monoclinic Nb3TaVN5 in Cm; rev-vdW-DF2; near-Fermi-level density of states (DOS, window half-width ≈ 0.4 eV) 0.184 states/eV per atom